Calculated properties

r2SCAN + T-matrix and Boltzmann transport gives Hf on C's site in 4H-SiC (P63mc) (4H polytype, hexagonal (h) C site, neutral, Hf relaxed off the site, like an interstitial beside a vacancy, 1e20 defects/cm³) (remark: this method missed its lab check) a mean phonon-defect scattering rate τ⁻¹ at a frequency of 2 THz of 11 ns⁻¹, a mean phonon-defect scattering rate τ⁻¹ at a frequency of 3 THz of 790 ns⁻¹, a mean phonon-defect scattering rate τ⁻¹ at a frequency of 4 THz of 230 ns⁻¹, a mean phonon-defect scattering rate τ⁻¹ at a frequency of 6 THz of 130 ns⁻¹, a mean phonon-defect scattering rate τ⁻¹ at a frequency of 8 THz of 250 ns⁻¹ and a mean phonon-defect scattering rate τ⁻¹ at a frequency of 12 THz of 190 ns⁻¹.
r2SCAN + T-matrix and Boltzmann transport predicts that Hf on C's site in C (Fd-3m) (neutral, 1e20 defects/cm³) (remark: this method missed its lab check) has a mean phonon-defect scattering rate τ⁻¹ at a frequency of 4 THz of 48 ns⁻¹, a mean phonon-defect scattering rate τ⁻¹ at a frequency of 6 THz of 820 ns⁻¹, a mean phonon-defect scattering rate τ⁻¹ at a frequency of 8 THz of 87 ns⁻¹, a mean phonon-defect scattering rate τ⁻¹ at a frequency of 12 THz of 78 ns⁻¹, a mean phonon-defect scattering rate τ⁻¹ at a frequency of 16 THz of 160 ns⁻¹ and a mean phonon-defect scattering rate τ⁻¹ at a frequency of 24 THz of 150 ns⁻¹.
PBEsol (partly with r2SCAN force constants) + T-matrix and Boltzmann transport predicts that a Mo-for-Ga substitution (Mo_Ga) in zinc blende GaAs (defect conc. 1E20/cm3, q = +1, 2 unpaired e⁻, excl. free-carrier scattering) (remark: the same calculation in r2SCAN missed its lab check on dopants that give free carriers; the defect's scattering is probably a little low; leaves out scattering by the defect's spin or reorientation; from a small supercell, whose images affect the defect strongly) has a mean phonon-defect scattering rate τ⁻¹ at a frequency of 0.5 THz of 0.034 ns⁻¹, a mean phonon-defect scattering rate τ⁻¹ at a frequency of 1 THz of 0.80 ns⁻¹, a mean phonon-defect scattering rate τ⁻¹ at a frequency of 1.5 THz of 8.2 ns⁻¹, a mean phonon-defect scattering rate τ⁻¹ at a frequency of 2 THz of 38 ns⁻¹, a mean phonon-defect scattering rate τ⁻¹ at a frequency of 3 THz of 42 ns⁻¹ and a mean phonon-defect scattering rate τ⁻¹ at a frequency of 4 THz of 13 ns⁻¹.
HSE06 (partly with r2SCAN force constants) + T-matrix and Boltzmann transport predicts that a C-for-P substitution (C_P) in zinc blende InP (F-43m) (q = -1, n_def = 1 × 10²⁰ cm⁻³, no scattering by free carriers) (remark: the same calculation in r2SCAN missed its lab check on dopants that give free carriers; the defect's scattering is probably a little low) has a mean phonon-defect scattering rate τ⁻¹ at a frequency of 0.5 THz of 0.0046 ns⁻¹, a mean phonon-defect scattering rate τ⁻¹ at a frequency of 1 THz of 0.15 ns⁻¹, a mean phonon-defect scattering rate τ⁻¹ at a frequency of 1.5 THz of 2.8 ns⁻¹, a mean phonon-defect scattering rate τ⁻¹ at a frequency of 2 THz of 20 ns⁻¹ and a mean phonon-defect scattering rate τ⁻¹ at a frequency of 3 THz of 87 ns⁻¹.
HSE06 (partly with r2SCAN force constants) + T-matrix and Boltzmann transport gives a P-for-Ga substitution (P_Ga) in corundum-type Ga2O3 (charge state 0, 1×10²⁰ defects per cm³) (remark: the same calculation in r2SCAN missed its lab check) a mean phonon-defect scattering rate τ⁻¹ at a frequency of 1.5 THz of 1.7 ns⁻¹, a mean phonon-defect scattering rate τ⁻¹ at a frequency of 2 THz of 6.3 ns⁻¹, a mean phonon-defect scattering rate τ⁻¹ at a frequency of 3 THz of 68 ns⁻¹, a mean phonon-defect scattering rate τ⁻¹ at a frequency of 4 THz of 100 ns⁻¹, a mean phonon-defect scattering rate τ⁻¹ at a frequency of 6 THz of 110 ns⁻¹ and a mean phonon-defect scattering rate τ⁻¹ at a frequency of 8 THz of 140 ns⁻¹.
PBEsol (partly with r2SCAN force constants) + T-matrix and Boltzmann transport gives a S-for-O substitution (S_O) in wurtzite ZnO (charge state 0, 1×10²⁰ defects per cm³) (remark: the same calculation in r2SCAN missed its lab check) a mean phonon-defect scattering rate τ⁻¹ at a frequency of 1.5 THz of 1.6 ns⁻¹, a mean phonon-defect scattering rate τ⁻¹ at a frequency of 2 THz of 12 ns⁻¹, a mean phonon-defect scattering rate τ⁻¹ at a frequency of 3 THz of 32 ns⁻¹ and a mean phonon-defect scattering rate τ⁻¹ at a frequency of 4 THz of 26 ns⁻¹.
HSE06 (partly with r2SCAN force constants) + T-matrix and Boltzmann transport predicts that a Ba-for-Al substitution (Ba_Al) in α-Al2O3 (1E20 defects/cm3 of charge -1, Ba relaxes away from the ideal site, phonon scattering by carriers not included) (remark: the same calculation in r2SCAN missed its lab check on dopants that give free carriers; the defect's scattering is probably a little low) has a mean phonon-defect scattering rate τ⁻¹ at a frequency of 2 THz of 3.1 ns⁻¹, a mean phonon-defect scattering rate τ⁻¹ at a frequency of 3 THz of 37 ns⁻¹, a mean phonon-defect scattering rate τ⁻¹ at a frequency of 4 THz of 400 ns⁻¹, a mean phonon-defect scattering rate τ⁻¹ at a frequency of 6 THz of 170 ns⁻¹, a mean phonon-defect scattering rate τ⁻¹ at a frequency of 8 THz of 190 ns⁻¹ and a mean phonon-defect scattering rate τ⁻¹ at a frequency of 12 THz of 270 ns⁻¹.
HSE06 (partly with r2SCAN force constants) + T-matrix and Boltzmann transport predicts that a Ni-for-Al substitution (Ni_Al) in wurtzite AlN (1×10^20 uncharged defects per cm³, each with 3 unpaired electrons) (remark: the same calculation in r2SCAN missed its lab check; leaves out scattering by the defect's spin or reorientation) has a mean phonon-defect scattering rate τ⁻¹ at a frequency of 2 THz of 0.26 ns⁻¹, a mean phonon-defect scattering rate τ⁻¹ at a frequency of 3 THz of 1.9 ns⁻¹, a mean phonon-defect scattering rate τ⁻¹ at a frequency of 4 THz of 11 ns⁻¹, a mean phonon-defect scattering rate τ⁻¹ at a frequency of 6 THz of 180 ns⁻¹, a mean phonon-defect scattering rate τ⁻¹ at a frequency of 8 THz of 68 ns⁻¹ and a mean phonon-defect scattering rate τ⁻¹ at a frequency of 12 THz of 71 ns⁻¹.
HSE06 (partly with r2SCAN force constants) + T-matrix and Boltzmann transport predicts that an Au-for-Mg substitution (Au_Mg) in rock salt MgO (q = -1, n_def = 1 × 10²⁰ cm⁻³, no scattering by free carriers) (remark: the same calculation in r2SCAN missed its lab check on dopants that give free carriers; the defect's scattering is probably a little low) has a mean phonon-defect scattering rate τ⁻¹ at a frequency of 2 THz of 410 ns⁻¹, a mean phonon-defect scattering rate τ⁻¹ at a frequency of 3 THz of 16 ns⁻¹, a mean phonon-defect scattering rate τ⁻¹ at a frequency of 4 THz of 21 ns⁻¹, a mean phonon-defect scattering rate τ⁻¹ at a frequency of 6 THz of 50 ns⁻¹, a mean phonon-defect scattering rate τ⁻¹ at a frequency of 8 THz of 120 ns⁻¹ and a mean phonon-defect scattering rate τ⁻¹ at a frequency of 12 THz of 190 ns⁻¹.
PBEsol (partly with r2SCAN force constants) + T-matrix and Boltzmann transport predicts that a Nb-for-Ga substitution (Nb_Ga) in wurtzite GaN (q = +2, n_def = 1 × 10²⁰ cm⁻³, no scattering by free carriers) (remark: the same calculation in r2SCAN missed its lab check on dopants that give free carriers; the defect's scattering is probably a little low; from a small supercell, whose images affect the defect strongly) has a mean phonon-defect scattering rate τ⁻¹ at a frequency of 1 THz of 0.066 ns⁻¹, a mean phonon-defect scattering rate τ⁻¹ at a frequency of 1.5 THz of 0.34 ns⁻¹, a mean phonon-defect scattering rate τ⁻¹ at a frequency of 2 THz of 1.1 ns⁻¹, a mean phonon-defect scattering rate τ⁻¹ at a frequency of 3 THz of 5.8 ns⁻¹, a mean phonon-defect scattering rate τ⁻¹ at a frequency of 4 THz of 31 ns⁻¹ and a mean phonon-defect scattering rate τ⁻¹ at a frequency of 6 THz of 32 ns⁻¹.
r2SCAN + T-matrix and Boltzmann transport gives a Na-for-In substitution (Na_In) in ZnInGaO4 (R3m) (ordered model, q = -2, n_def = 1×10²⁰ cm⁻³, without phonon-carrier scattering) (remark: this method missed its lab check on dopants that give free carriers; the defect's scattering is probably a little low; the change in the bonds probably reaches beyond the atoms calculated; the real, disordered material conducts heat much less well) a mean phonon-defect scattering rate τ⁻¹ at a frequency of 0.5 THz of 0.042 ns⁻¹, a mean phonon-defect scattering rate τ⁻¹ at a frequency of 1 THz of 0.58 ns⁻¹, a mean phonon-defect scattering rate τ⁻¹ at a frequency of 1.5 THz of 2.4 ns⁻¹, a mean phonon-defect scattering rate τ⁻¹ at a frequency of 2 THz of 5.8 ns⁻¹, a mean phonon-defect scattering rate τ⁻¹ at a frequency of 3 THz of 53 ns⁻¹ and a mean phonon-defect scattering rate τ⁻¹ at a frequency of 4 THz of 58 ns⁻¹.
PBEsol (partly with r2SCAN force constants) + T-matrix and Boltzmann transport predicts that a Si-for-N substitution (Si_N) in cubic BN (q = -1, n_def = 1 × 10²⁰ cm⁻³, no scattering by free carriers) (remark: the same calculation in r2SCAN missed its lab check on dopants that give free carriers; the defect's scattering is probably a little low) has a mean phonon-defect scattering rate τ⁻¹ at a frequency of 3 THz of 0.083 ns⁻¹, a mean phonon-defect scattering rate τ⁻¹ at a frequency of 4 THz of 0.28 ns⁻¹, a mean phonon-defect scattering rate τ⁻¹ at a frequency of 6 THz of 1.7 ns⁻¹, a mean phonon-defect scattering rate τ⁻¹ at a frequency of 8 THz of 8.3 ns⁻¹, a mean phonon-defect scattering rate τ⁻¹ at a frequency of 12 THz of 190 ns⁻¹ and a mean phonon-defect scattering rate τ⁻¹ at a frequency of 16 THz of 150 ns⁻¹.
HSE06 (partly with r2SCAN force constants) + T-matrix and Boltzmann transport gives a S-for-As substitution (S_As) in c-BAs (q = +1, n_def = 1 × 10²⁰ cm⁻³, no scattering by free carriers) (remark: the same calculation in r2SCAN missed its lab check on dopants that give free carriers) a mean phonon-defect scattering rate τ⁻¹ at a frequency of 1.5 THz of 0.075 ns⁻¹, a mean phonon-defect scattering rate τ⁻¹ at a frequency of 2 THz of 0.24 ns⁻¹, a mean phonon-defect scattering rate τ⁻¹ at a frequency of 3 THz of 1.2 ns⁻¹, a mean phonon-defect scattering rate τ⁻¹ at a frequency of 4 THz of 4.9 ns⁻¹, a mean phonon-defect scattering rate τ⁻¹ at a frequency of 6 THz of 34 ns⁻¹ and a mean phonon-defect scattering rate τ⁻¹ at a frequency of 8 THz of 55 ns⁻¹.
PBEsol (partly with r2SCAN force constants) + T-matrix and Boltzmann transport predicts that a W-for-Al substitution (W_Al) in zinc blende AlP (F-43m) (defect conc. 1E20/cm3, q = +1, 2 unpaired e⁻, excl. free-carrier scattering) (remark: the same calculation in r2SCAN missed its lab check on dopants that give free carriers; the defect's scattering is probably a little low; leaves out scattering by the defect's spin or reorientation) has a mean phonon-defect scattering rate τ⁻¹ at a frequency of 1 THz of 2.1 ns⁻¹, a mean phonon-defect scattering rate τ⁻¹ at a frequency of 1.5 THz of 24 ns⁻¹, a mean phonon-defect scattering rate τ⁻¹ at a frequency of 2 THz of 330 ns⁻¹, a mean phonon-defect scattering rate τ⁻¹ at a frequency of 3 THz of 93 ns⁻¹, a mean phonon-defect scattering rate τ⁻¹ at a frequency of 4 THz of 85 ns⁻¹ and a mean phonon-defect scattering rate τ⁻¹ at a frequency of 6 THz of 70 ns⁻¹.